Calculated properties

Within r2SCAN+rVV10, Rb<sub>3</sub>Tb<sub>3</sub>ZrS<sub>8</sub> in R-3m is found to have a Zr–S nearest-neighbor distance of 2.61 Å, a Tb–S nearest-neighbor distance of 2.74 Å and a Rb–S nearest-neighbor distance of 3.29 Å.
Within r2SCAN, Sr<sub>2</sub>ZnH<sub>6</sub> in P-3m1 is found to have a Zn–H nearest-neighbor distance of 1.83 Å and a Sr–H nearest-neighbor distance of 2.56 Å.
Na<sub>6</sub>NiI<sub>8</sub> in Fm-3m was studied in r2SCAN+U+rVV10, where its Ni–I nearest-neighbor distance equals 2.84 Å and its Na–I nearest-neighbor distance equals 3.16 Å.
Within r2SCAN+rVV10, Ba4PHS2 in Imma is found to have a Ba–P nearest-neighbor distance of 3.13 Å, a Ba–H nearest-neighbor distance of 3.14 Å and a Ba–S nearest-neighbor distance of 3.16 Å.
Within r2SCAN+rVV10, Y<sub>3</sub>CoBi in P2<sub>1</sub>/m is found to have a d<sub>NN</sub>(Co–Co) of 2.28 Å, an Y–Co nearest-neighbor distance of 2.73 Å and an Y–Bi nearest-neighbor distance of 3.20 Å.
Within r2SCAN+rVV10, CaMgIn2Cl6 in R-3 is found to have a Mg–Cl nearest-neighbor distance of 2.49 Å, a Ca–Cl nearest-neighbor distance of 2.70 Å and an In–Cl nearest-neighbor distance of 3.19 Å.
Cs2K2OCl2 in I4/mmm was studied in r2SCAN+rVV10, where its K–O nearest-neighbor distance equals 2.56 Å, its Cs–O nearest-neighbor distance equals 2.73 Å and its K–Cl nearest-neighbor distance equals 3.36 Å.
Sr<sub>3</sub>Os<sub>2</sub>O<sub>10</sub> in C2/m was studied in r2SCAN, where its Os–O nearest-neighbor distance equals 1.80 Å and its Sr–O nearest-neighbor distance equals 2.47 Å.
Within r2SCAN+rVV10, BaZnAs<sub>2</sub> in I4/mmm is found to have a Zn–As nearest-neighbor distance of 2.55 Å, a d<sub>NN</sub>(As–As) of 2.90 Å and a Ba–As nearest-neighbor distance of 3.33 Å.
Within r2SCAN, Ca<sub>2</sub>ZrRh<sub>3</sub> in Cmmm is found to have a Zr–Rh nearest-neighbor distance of 2.72 Å and a Ca–Rh nearest-neighbor distance of 2.83 Å.
Within r2SCAN, CaPt<sub>2</sub>Zn<sub>2</sub> in I4/mmm is found to have a Pt–Zn nearest-neighbor distance of 2.46 Å and a Ca–Zn nearest-neighbor distance of 3.11 Å.
Within r2SCAN, Ag<sub>3</sub>Sn<sub>5</sub>P<sub>6</sub> in I-43m is found to have a Sn–P nearest-neighbor distance of 2.53 Å and an Ag–P nearest-neighbor distance of 2.61 Å.
Within r2SCAN, LaN in F-43m is found to have a La–N nearest-neighbor distance of 2.43 Å.
Ti<sub>6</sub>IrSn in Amm2 was studied in r2SCAN, where its Ti–Ir nearest-neighbor distance equals 2.63 Å, its d<sub>NN</sub>(Ti–Ti) equals 2.71 Å and its Ti–Sn nearest-neighbor distance equals 2.80 Å.
BaSr<sub>2</sub>Ga in I4/mmm was studied in r2SCAN, where its Sr–Ga nearest-neighbor distance equals 3.41 Å, its Ba–Ga nearest-neighbor distance equals 3.45 Å and its d<sub>NN</sub>(Sr–Sr) equals 4.09 Å.
Within r2SCAN, Fr2RbSiF7 in Cmmm is found to have a Si–F nearest-neighbor distance of 1.69 Å, a Fr–F nearest-neighbor distance of 2.97 Å and a Rb–F nearest-neighbor distance of 2.99 Å.